Computed values

With r2SCAN, we obtain for FeRh₃ [I4/mmm, tetragonal] a crystallographic density Dx of 11.25 g/cm^3, a signed distance to the hull of all other phases (positive above) of 27 meV/atom, a cohesive energy of the solid of 5.34 eV atom⁻¹ and a DOS at the Fermi level of 0.72 per eV per atom.
With rev-vdW-DF2, we obtain for MoTe4I [P-1] an E_f of -0.17 eV atom⁻¹.
Calculations on Tl9Te7 [I4/m] (element: Te) with r2SCAN, with a core hole yield a mean Te 3d5/2 core-level binding energy from core-hole calculations of 572.12 eV and a site-to-site spread in Te 3d5/2 binding energy (max − min) of 1.42 eV.
Calculations on ZnIn₄Sb₅ [I4̄, tetragonal] with PBEsol yield a thermal pressure coefficient at room temperature (PBEsol) of 0.76 MPa/K.